DFT results

Formula  System  Method  Remark  E_F − E_C (rigid-band approximation, undoped host at the same electron concentration) [eV]  D(E_F) for rigid bands of the pure host at matched electron density [per eV per cm³]
tin-doped InAs (F-43m) with a dopant concentration of 6.6×10²⁰ atoms/cm³ (3.7% of the indium replaced)  ordered neutral dopants, r2SCAN+rVV10 lattice parameters of the pristine host, spin-orbit coupling neglected  HSE06 on r²SCAN geometries  not checked against measurements  1.391  3.3e+21